Computed values

ordered TaSe1.5Te0.5 [No. 156] / PBE+D3(BJ) / electronic DOS in a window of about ±0.4 eV centered on the Fermi energy 0.578 states/eV per atom
Al3InC3 [No. 187] / SCAN / electronic DOS in a window of about ±0.4 eV centered on the Fermi energy 0.213 states/eV per atom
Ni2CuAl3 [P4mm] / PBEsol / electronic DOS in a window of about ±0.4 eV centered on the Fermi energy 0.321 states/eV per atom
Cd3SeTe2 [No. 5] / PBE (remark: doubtful: the average over energy may be far from the value at the Fermi level itself, and can even change the other way) / electronic DOS in a window of about ±0.4 eV centered on the Fermi energy 0.012 states/eV per atom
Al4Sr [No. 139], neutral Al-site vacancy (4-fold site), 45-atom supercell / PBEsol / electronic DOS in a window of about ±0.4 eV centered on the Fermi energy 0.325 states/eV per atom
TiGeSi [No. 43] / r²SCAN+D3(BJ) / electronic DOS in a window of about ±0.4 eV centered on the Fermi energy 0.325 states/eV per atom
Au5Sb [R32], Si substituting for Sb, 1 in 4 / SCAN (remark: doubtful) / electronic DOS in a window of about ±0.4 eV centered on the Fermi energy 0.276 states/eV per atom
Al6ThLu [No. 187] / PBEsol / electronic DOS in a window of about ±0.4 eV centered on the Fermi energy 0.347 states/eV per atom
Hf2Ti3CN4 [R-3m] / r²SCAN+D3(BJ) / electronic DOS in a window of about ±0.4 eV centered on the Fermi energy 0.359 states/eV per atom
NiCoSi [No. 62] / PBEsol / electronic DOS in a window of about ±0.4 eV centered on the Fermi energy 0.726 states/eV per atom
cubic Ti3Sb, neutral Ti-on-Sb antisite, 32-atom supercell / r²SCAN / electronic DOS in a window of about ±0.4 eV centered on the Fermi energy 1.375 states/eV per atom
FeLiP [No. 129], Sb substituting for P, doped with 25% antimony / PBEsol / electronic DOS in a window of about ±0.4 eV centered on the Fermi energy 0.558 states/eV per atom
SnSi2 [No. 139], neutral Sn-on-Si antisite, 27-atom supercell / r²SCAN (remark: doubtful) / electronic DOS in a window of about ±0.4 eV centered on the Fermi energy 0.401 states/eV per atom
orthorhombic chromium monoboride, C substituting for B, sublattice concentration 1/12 / PBEsol / electronic DOS in a window of about ±0.4 eV centered on the Fermi energy 0.686 states/eV per atom
Si6C5Ge [No. 25] / LDA / electronic DOS in a window of about ±0.4 eV centered on the Fermi energy 0.081 states/eV per atom
HfZrSe2Te2 [P3m1] / PBE+D3(BJ) / electronic DOS in a window of about ±0.4 eV centered on the Fermi energy 0.251 states/eV per atom